Simulation summary

Q: What does rev-vdW-DF2//r²SCAN+rVV10 give for the reaction Al(HCOO)2* + F* + HCOOH(g) → Al(HCOO)3* + HF(g) at a top Al atom (originally bonded to 5 F) on 5-fold site of α-AlF₃(011̄2) (1.92 nm² surface cell) (remark: not checked against measurements; a state may be metastable)?
A: The ΔE_rxn for the ligand-uptake step is 1.21 eV.

Q: What does ωB97M-V//r²SCAN+rVV10 give for the reaction Hf* + CH3CN(g) → Hf(CH3CN)* at a top Hf atom (originally bonded to already come out onto the surface, 6.3 Å from its site, and has 6 F) on F-covered monoclinic HfO₂(1̄11), 18.3 F atoms/nm² (on a reconstructed surface, cell area 1.31 nm²) (remark: not checked against measurements; the surface has many rebuilt forms, and lower ones may exist; the surface is metastable, as it has a lower form)?
A: The ΔE_rxn for the ligand-uptake step is -1.32 eV.

Q: What does RPBE//r²SCAN+rVV10 give for the reaction Sc* + F* + Ga(NMe2)3(g) → Sc(NMe2)* + GaF(NMe2)2(g) at a top Sc atom (originally bonded to 5 F) on ScF3(100) at its fivefold site (1.62 nm² cell) (remark: not checked against measurements; a state may be metastable)?
A: The ΔE_rxn for the ligand-uptake step is 0.83 eV.

Task: estimate the RPBE//r²SCAN+rVV10 result for the reaction Zr(C2H5)2* + F* + C2H6(g) → Zr(C2H5)3* + HF(g) at a top Zr atom (originally bonded to already come out onto the surface, 6.4 Å from its site, and has 6 F) on F-covered monoclinic ZrO₂(1̄11), 18.0 F atoms/nm² (on a reconstructed surface, cell area 1.33 nm²) (remark: not checked against measurements; includes a rearrangement of the surface; the surface has many rebuilt forms, and lower ones may exist; the surface is metastable, as it has a lower form).
Answer: ΔE_rxn for the ligand-uptake step 2.32 eV

Q: What does r²SCAN+rVV10 give for the reaction AlI* + F* + HI(g) → AlI2* + HF(g) at a top Al atom (originally bonded to 3 F and 3 O) on F-terminated α-Al₂O₃(0001) (10.2 F/nm²) (on a reconstructed surface, cell area 1.37 nm²) (remark: not checked against measurements; a state may be metastable; the starting site has a lower form; the surface has many rebuilt forms, and lower ones may exist)?
A: The ΔE_rxn for the ligand-uptake step is 0.41 eV.

Task: estimate the r²SCAN+rVV10 result for the reaction In* + CF3COOH(g) → In(CF3COO)* + H* (on O) at a top In atom (originally bonded to 5 O) on clean (111) surface of bixbyite In₂O₃ (1.78 nm² surface cell) (remark: not checked against measurements; a state may be metastable).
Answer: ΔE_rxn for the ligand-uptake step -2.49 eV

Q: What does r²SCAN+rVV10 give for the reaction Ga(NMe2)* + F* + HNMe2(g) → Ga(NMe2)2* + HF(g) at a top Ga atom (originally bonded to 3 F and 2 O) on fluorinated β-phase Ga₂O₃(010) with 11.6 F per square nanometre (1.37 nm² surface cell) (remark: not checked against measurements; a state may be metastable; the surface is metastable, as it has a lower form)?
A: The ΔE_rxn for the ligand-uptake step is 0.48 eV.

Q: What does rev-vdW-DF2//r²SCAN+rVV10 give for the reaction La* + F* + HNMe2(g) → La(NMe2)* + HF(g) at a top La atom (originally bonded to 9 F) on (0001) LaF₃ surface (1.33 nm² surface cell) (remark: not checked against measurements)?
A: The ΔE_rxn for the ligand-uptake step is 1.74 eV.

Task: estimate the r²SCAN+rVV10 result for the reaction Hf(C2H5)3* + F* + Zn(C2H5)2(g) → Hf(C2H5)4* + ZnF(C2H5)(g) at a top Hf atom (originally bonded to 6 F) on (100) HfF₄ surface (1.52 nm² surface cell) (remark: not checked against measurements).
Answer: ΔE_rxn for the ligand-uptake step 3.11 eV

Task: estimate the rev-vdW-DF2//r²SCAN+rVV10 result for the reaction Zn* + F* + CH3SH(g) → Zn(SCH3)* + HF(g) at a top Zn atom (originally bonded to 4 F and 1 O) on fluorinated (101̄0) facet of wurtzite-phase ZnO carrying 11.9 F per square nanometre (1.34 nm² surface cell) (remark: not checked against measurements; the surface is metastable, as it has a lower form).
Answer: ΔE_rxn for the ligand-uptake step -0.70 eV

Task: estimate the r²SCAN+rVV10 result for the reaction Y* + F* + Al(CH3)3(g) → Y(CH3)* + AlF(CH3)2(g) at a top Y atom (originally bonded to 3 O and 3 F) on surface-fluorinated bixbyite Y₂O₃(111) (F coverage: 3.1 atoms/nm²) (1.94 nm² surface cell) (remark: not checked against measurements).
Answer: ΔE_rxn for the ligand-uptake step 0.89 eV

Q: What does RPBE//r²SCAN+rVV10 give for the reaction Hf(hfac)3* + F* + Hhfac(g) → Hf(hfac)4* + HF(g) at a top Hf atom (originally bonded to 6 F) on non-crystalline HfF₄ (1.39 nm² surface cell) (remark: not checked against measurements; a state may be metastable; crowded by its periodic images; includes a rearrangement of the surface; one site of one small amorphous model)?
A: The ΔE_rxn for the ligand-uptake step is 0.63 eV.

Q: What does HSE06-D3(BJ)//r²SCAN+rVV10 give for the reaction Sn* + F* + SiI4(g) → SnI* + SiFI3(g) at a top Sn atom (originally bonded to 6 F) on SnF4(001) (1.65 nm² cell) (remark: not checked against measurements)?
A: The ΔE_rxn for the ligand-uptake step is -1.22 eV.

Task: estimate the rev-vdW-DF2//r²SCAN+rVV10 result for the reaction Zr* + F* + HNMe2(g) → Zr(NMe2)* + HF(g) at a top Zr atom (originally bonded to 6 F) on β-ZrF4(100) (1.54 nm² cell) (remark: not checked against measurements).
Answer: ΔE_rxn for the ligand-uptake step 0.64 eV

Task: estimate the ωB97M-V//r²SCAN+rVV10 result for the reaction Ca* + F* + Sn(acac)2(g) → Ca(acac)* + SnF(acac)(g) at a top Ca atom (originally bonded to 7 F) on (111) CaF₂ surface (1.52 nm² surface cell) (remark: not checked against measurements).
Answer: ΔE_rxn for the ligand-uptake step 0.28 eV

Q: What does rev-vdW-DF2//r²SCAN+rVV10 give for the reaction MgBr* + F* + SiBr4(g) → MgBr2* + SiFBr3(g) at a top Mg atom (originally bonded to 5 F) on (110) MgF₂ surface (1.58 nm² surface cell) (remark: not checked against measurements; a state may be metastable)?
A: The ΔE_rxn for the ligand-uptake step is -0.06 eV.

Task: estimate the rev-vdW-DF2//r²SCAN+rVV10 result for the reaction Li* + F* + HNMe2(g) → Li(NMe2)* + HF(g) at a top Li atom (originally bonded to 5 F) on (100) LiF surface (1.18 nm² surface cell) (remark: not checked against measurements).
Answer: ΔE_rxn for the ligand-uptake step 2.90 eV

Q: What does r²SCAN+rVV10 give for the reaction Hf* + F* + Hhfac(g) → Hf(hfac)* + HF(g) at a top Hf atom (originally bonded to 6 F) on non-crystalline HfOF₂ (1.39 nm² surface cell) (remark: not checked against measurements; a state may be metastable; one site of one small amorphous model)?
A: The ΔE_rxn for the ligand-uptake step is -0.31 eV.